Calculated properties

fcc Cu(111)/Cu(111) interface with 7.5 × 10¹⁴ S atoms/cm² between the two sides, layers from bottom to top, close-packed rows in parallel, the two leads related by a twin by r²SCAN (remark: this method missed its lab check; an idealized interface; the parted faces rebuild; a lower structure may exist) -> W_sep at the weakest cut 1.08 J m-2
the Σ5 (210)[001] symmetric tilt grain boundary in bcc Nb by GGA-PBEsol (remark: not checked against measurements) -> work of separation 3.78 J m-2
Σ37 (743)[-111] symmetric tilt grain boundary in bcc Mo by r²SCAN (remark: not checked against measurements; may depend on the cell's size) -> work of separation 4.85 J m-2
Σ39 (752)[-111] symmetric tilt grain boundary in fcc Rh by r²SCAN (remark: not checked against measurements) -> work of separation 3.81 J m-2
the (31-42) twin boundary in hcp Ru by r²SCAN (remark: not checked against measurements) -> work of separation 4.89 J m-2
the Σ51 (551)[1-10] symmetric tilt grain boundary in rock-salt TiC by RPBE (remark: not checked against measurements) -> work of separation 4.58 J m-2
Σ77 (8-23)[11-2] symmetric tilt grain boundary in CsCl-type IrAl by r²SCAN (remark: not checked against measurements) -> work of separation 3.46 J m-2
Σ9 (221)[1-10] symmetric tilt grain boundary in rock-salt MgO by GGA-PBEsol (remark: not checked against measurements) -> work of separation 2.55 J m-2